Computed values

- NiS [P6₃/mmc], using the NiSe cell parameters: DFT-r2SCAN mean Fermi velocity 2.254 10⁵ m/s, spin polarisation near the Fermi level -4.47 %, largest spin moment on one atom 1.318 μB; vs experiment: unstrained NiS (B8, P63/mmc): ordered moment = 1.5 μB (for Ni, 0 K)
- ZnBC [P6̄m2]: MS2 (remark: doubtful) mean Fermi velocity 8.859 10⁵ m/s
- PtAl₃ [P4/mmm]: DFT-PBE (remark: doubtful) mean Fermi velocity 7.810 10⁵ m/s
- CsCl-type CaPd [Pm3̄m]: DFT-PBEsol (remark: doubtful) mean Fermi velocity 6.386 10⁵ m/s
- HgInO₂ [P4mm]: DFT-PBEsol (remark: doubtful) mean Fermi velocity 4.522 10⁵ m/s
- hexagonal close-packed Zn, +2% axial strain in the [0001] direction: DFT (LDA) (remark: doubtful) mean Fermi velocity 14.57 10⁵ m/s
- simple cubic Bi: DFT-PBE (remark: doubtful) mean Fermi velocity 16.38 10⁵ m/s
- L12 Ni₃Ge: DFT-PBE mean Fermi velocity 1.647 10⁵ m/s
- L12 Ni₃Si: DFT-PBE mean Fermi velocity 1.618 10⁵ m/s, Drude plasma energy (mean over directions) 1.783 eV, resistivity times mean free path, ρλ (mean over directions) 25.12 10⁻¹⁶ Ω m²
- WMoN2 [Pmm2]: DFT-r2SCAN mean Fermi velocity 5.447 10⁵ m/s
- CuAl₃ [R3̄m]: DFT-PBEsol mean Fermi velocity 10.19 10⁵ m/s
- AuInS₂ [P3m1]: AM05 (remark: doubtful) mean Fermi velocity 3.949 10⁵ m/s
- InBi [P4/nmm]: DFT-PBE (remark: doubtful) mean Fermi velocity 6.651 10⁵ m/s
- fcc Ca: DFT-PBEsol (remark: doubtful) mean Fermi velocity 3.537 10⁵ m/s
- InCuOTe [Pmm2], on the lattice of ScCuOTe: PBE+U mean Fermi velocity 2.956 10⁵ m/s
- epsilon-TiH₂: DFT-PBEsol (remark: doubtful) mean Fermi velocity 2.403 10⁵ m/s
- SnSb [P4/mmm], +0.75% uniaxial strain along [110]: PBE+D3(BJ) (remark: doubtful) mean Fermi velocity 11.71 10⁵ m/s
- ordered Zr₀.₅Ti₀.₅N [P6̄m2]: DFT-PBE (remark: doubtful) mean Fermi velocity 4.225 10⁵ m/s
- HfN [P63/mmc], +0.8% uniaxial strain along [0001]: DFT-PBE (remark: doubtful) mean Fermi velocity 6.458 10⁵ m/s
- CsCl-type MnPd: SCAN (remark: not the ground state; doubtful) mean Fermi velocity 5.519 10⁵ m/s
- KAlTe₂ [P3m1], using the AgAlTe₂ cell parameters: DFT-PBEsol mean Fermi velocity 1.939 10⁵ m/s
- Sn2CGe [R3m], +2.25% biaxial strain in the (0001) plane, other dimensions held: revPBE (remark: doubtful) mean Fermi velocity 4.245 10⁵ m/s
- NiCu [Cmmm]: DFT-PBEsol mean Fermi velocity 3.447 10⁵ m/s, energy relative to the P4/mmm structure 17.03 meV/atom
- ZrN [P63/mmc], -1% uniaxial strain along [0001]: AM05 (remark: doubtful) mean Fermi velocity 4.768 10⁵ m/s
- Pt₂BeAg [Fm3̄m]: DFT-r2SCAN mean Fermi velocity 10.76 10⁵ m/s
- β-brass (CuZn) [Pm-3m]: LDA (VWN) (remark: doubtful) mean Fermi velocity 13.60 10⁵ m/s
- LiGa₃ [Pm3̄m], using the LuGa₃ cell parameters: DFT-PBEsol (remark: doubtful) mean Fermi velocity 11.31 10⁵ m/s, longitudinal speed of sound in a polycrystal 3.266 km/s
- ordered Hf₀.₅Zr₀.₅N [P4/mmm]: DFT-PBE (remark: doubtful) mean Fermi velocity 10.13 10⁵ m/s
- Ag₂CuSn [P3m1], under an applied pressure of 10 GPa: DFT-r2SCAN (remark: doubtful) mean Fermi velocity 10.48 10⁵ m/s
- AgGaO₂ [R3m]: DFT (LDA) mean Fermi velocity 1.332 10⁵ m/s
- B2 TiCu, P4/mmm symmetry prior to optimization: DFT-PBE mean Fermi velocity 3.031 10⁵ m/s, largest spin moment on one atom 0.631 μB, energy relative to the CuPt type structure -161.5 meV/atom
- AgNS2 [Imm2]: PBE+D3(BJ) mean Fermi velocity 4.162 10⁵ m/s